Computed values

CaFeO6Si2 [#15] (-1.5% [001] uniaxial strain) was studied in PET-OMat-S (machine-learned potential), where its energy relative to the unstrained cell equals 1.034 meV/atom and its uniaxial stress, positive in tension equals -1.849 GPa.
FePd [#194] (biaxial ε∥ = -2%, (0001) plane) was studied in SevenNet-l3i5 (machine-learned potential), where its energy relative to the unstrained cell equals 9.464 meV/atom and its mean in-plane stress, positive in tension equals -5.933 GPa.
Within GFN1-xTB (tight binding), ordered Ge0.375Si0.625 [#8] (+3% equibiaxial strain in (100), other strain components zero) is found to have an energy relative to the unstrained cell of 21.45 meV/atom and a mean in-plane stress, positive in tension of 4.378 GPa.
Within PET-OMAD-S (machine-learned potential), Ti5Ge3 [P63/mcm] (-1% uniaxial strain along [1-100]) is found to have an energy relative to the unstrained cell of 0.903 meV/atom and a uniaxial stress, positive in tension of -1.827 GPa.
Within MACE-MPA-0 (machine-learned potential), Hf5N5O2 [#12] (-1% [010] uniaxial strain) is found to have an energy relative to the unstrained cell of 1.501 meV/atom and a uniaxial stress, positive in tension of -4.166 GPa.
Within SevenNet-l3i5 (machine-learned potential), KNaZn2F6 [Fm-3m] (-1.5% uniaxial strain along [001]) is found to have an energy relative to the unstrained cell of 1.051 meV/atom and a uniaxial stress, positive in tension of -1.666 GPa.
Within DFT (PBE), AlAsGa2Sb2 [#44] (biaxial ε∥ = -1%, (001) plane) is found to have an energy relative to the unstrained cell of 1.654 meV/atom and a mean in-plane stress, positive in tension of -0.895 GPa.
CuSnO2 [P4mm] (+3% uniaxial strain along [100]) was studied in DFT-LDA (remark: doubtful), where its energy relative to the unstrained cell equals 5.752 meV/atom.
Within Stillinger-Weber (force field), a two-dimensional structure of S4Se2W3 (+1.2% in-plane biaxial strain) is found to have an energy relative to the unstrained cell of 3.908 meV/atom and a mean in-plane stress, positive in tension of 1.740 N/m.
Within PET-OMat-S (machine-learned potential), HfO5W [#31] (-2.4% [100] uniaxial strain) is found to have an energy relative to the unstrained cell of 6.957 meV/atom and a uniaxial stress, positive in tension of -6.416 GPa.
Within DFT (PBEsol), ordered InGa0.5Al0.5O3 [#146] (biaxial ε∥ = +4.5%, (10-10) plane) is found to have an energy relative to the unstrained cell of 38.46 meV/atom and a mean in-plane stress, positive in tension of 11.86 GPa.
brookite (O2Ti) (uniaxial [010] strain of -1.5%, laterally clamped) was studied in SevenNet-l3i5 (machine-learned potential), where its energy relative to the unstrained cell equals 2.136 meV/atom and its uniaxial stress, positive in tension equals -4.153 GPa.
Within MACE-MPA-0 (machine-learned potential), CrLaO6Te [#163] (+0.75% [11-20] uniaxial strain) is found to have an energy relative to the unstrained cell of 0.387 meV/atom and a uniaxial stress, positive in tension of 1.213 GPa.
Within r2SCAN meta-GGA, K2O7Zn6 [#136] (biaxial ε∥ = -2.4%, (001) plane) is found to have an energy relative to the unstrained cell of 6.756 meV/atom and a mean in-plane stress, positive in tension of -3.498 GPa.
AgAlNa4Sn2 [#12] (-1% [001] uniaxial strain) was studied in DFT (PBEsol), where its energy relative to the unstrained cell equals 0.459 meV/atom and its uniaxial stress, positive in tension equals -0.461 GPa.
Within SevenNet-l3i5 (machine-learned potential), Zn2SeTe [P3m1] (+3% uniaxial strain along [0001]) is found to have an energy relative to the unstrained cell of 5.901 meV/atom and a uniaxial stress, positive in tension of 2.353 GPa.